Computed values

crystal; space group; system; theory; result
Zr2Hf2C3; P-1; -; DFT-LDA; DOS within ~0.4 eV of E_F 0.347 states/eV per atom
Ga6Zr10N; P-31m; -; BEEF-vdW; DOS within ~0.4 eV of E_F 0.843 states/eV per atom
Nb2S; C2/m; point defect Cl_S (site 1 of 2), 1/12 substitution; GFN1-xTB (tight binding); DOS within ~0.4 eV of E_F 1.607 states/eV per atom
4H-Ag; P63/mmc; Bi substituting for Ag (site 1 of 2), 1 in 48; HSE; DOS within ~0.4 eV of E_F 0.233 states/eV per atom
Cu6Sr2As5; I4/mmm; -; GGA-PBEsol; DOS within ~0.4 eV of E_F 0.310 states/eV per atom
Zr3HfP4; Pm-3m; -; HSE; DOS within ~0.4 eV of E_F 0.376 states/eV per atom
Cu2Zr2P3; P-1; neutral point defect V_Cu (6-fold site), 28-atom host supercell; GGA-PBEsol; DOS within ~0.4 eV of E_F 0.361 states/eV per atom
InPtZr; F-43m; neutral point defect V_In, 24-atom host supercell; HSE; DOS within ~0.4 eV of E_F 1.000 states/eV per atom
Fe5Al8; I-43m; Mo substituting for Al (12-fold site), 1 in 16; GGA-PBEsol; "DOS within ~0.4 eV of E_F 0.712 states/eV per atom; degree of spin polarisation around E_F -26.47 %; maximum local spin moment 1.832 μB"
Sn4AuPd; P4/mmm; -; vdW-DF; DOS within ~0.4 eV of E_F 0.513 states/eV per atom
La3Al2I2; P-1; neutral Al vacancy (9-fold site), 28-atom cell; r²SCAN; DOS within ~0.4 eV of E_F 0.726 states/eV per atom
NiCo2; I4_1/amd; -; GGA-PBEsol; "DOS within ~0.4 eV of E_F 1.076 states/eV per atom; degree of spin polarisation around E_F -63.01 %; Voigt–Reuss–Hill shear modulus 122.6 GPa; polycrystalline Young's modulus (Hill) 314.5 GPa; second-order elastic constant C11 338.0 GPa; second-order elastic constant C12 188.2 GPa"
La4AsTe3; I4/mmm; point defect Cl_Te (site 1 of 2), dopant: Cl, 8.33%; r2SCAN+rVV10+SOC; DOS within ~0.4 eV of E_F 0.544 states/eV per atom
MoV3; Fm-3m; neutral point defect v_V (next to 8 V), 32-atom host supercell; HSE12; DOS within ~0.4 eV of E_F 0.884 states/eV per atom
Ti5P3; P63/mcm; -; optB86b-vdW; DOS within ~0.4 eV of E_F 0.870 states/eV per atom
LiLaSn2; Cmcm; -; r²SCAN; DOS within ~0.4 eV of E_F 0.274 states/eV per atom